DFT results

Calculations on hexagonal HfTiP in P-62m, #189 (+0.5% uniaxial deformation along [11-20]) with DFT-r2SCAN yield a near-Fermi-level density of states (DOS, window half-width ≈ 0.2 eV) of 0.856 states/eV per atom, a total energy per atom referenced to zero strain of 0.301 meV per atom and a stress along the uniaxial loading direction (positive for tension) of 1.195 GPa.

Calculations on trigonal Sn<sub>5</sub>S<sub>3</sub>Se<sub>6</sub>Te in P3m1, #156 with N12 (remark: doubtful: it includes the strain energy of another functional's geometry) yield a formation energy from the elements of -0.28 eV atom⁻¹.

With DFT (LDA), we obtain for tetragonal HfFe<sub>4</sub>Al<sub>8</sub> in I4/mmm, #139 (at a pressure of 5 GPa) a near-Fermi-level density of states (DOS, window half-width ≈ 0.4 eV) of 0.565 states/eV per atom, a spin polarization around the Fermi energy of -6.41 %, a maximum local spin moment of 1.068 μB, an E<sub>MCA</sub> (positive: easy axis, negative: easy plane) of -0.128 meV per atom, a magnetocrystalline anisotropy energy density (positive for an easy axis) of -1.591 MJ/m³ and a μ<sub>orb</sub> of the most magnetic element of 0.026 μB.

Calculations on orthorhombic Hf<sub>3</sub>Nb<sub>3</sub>Pt<sub>2</sub> in Pmm2, #25 (-1.5% uniaxial deformation along [010]) with r2SCAN+SOC yield an atomic volume of 18.1 Å³ per atom.

With DFT-PBEsol, we obtain for tetragonal MgTaRh<sub>2</sub> in P4/mmm, #123 an elastic Debye temperature θ<sub>D</sub> of 255.5 K.

With DFT-r2SCAN, we obtain for trigonal Ca<sub>2</sub>PdAu<sub>3</sub>Al<sub>2</sub> in P3m1, #156 a near-Fermi-level density of states (DOS, window half-width ≈ 0.2 eV) of 0.449 states/eV per atom, a G<sub>VRH</sub> of 28.81 GPa, a VRH Young's modulus of 74.47 GPa, an elastic stiffness coefficient c<sub>11</sub> of 132.0 GPa, an elastic stiffness coefficient c<sub>12</sub> of 73.43 GPa and an elastic stiffness coefficient c<sub>13</sub> of 39.23 GPa.

With PET-OMat-S (machine-learned potential), we obtain for triclinic La<sub>4</sub>Ni<sub>3</sub>PtO<sub>10</sub> in P-1, #2 a frequency of the lowest Γ-point optical mode (negative values denote imaginary frequencies) of 58.84 cm-1.

Calculations on monoclinic PdAg<sub>2</sub>F<sub>5</sub> in C2/m, #12 with SevenNet-l3i5 (machine-learned potential) yield an incompressibility of 42 GPa.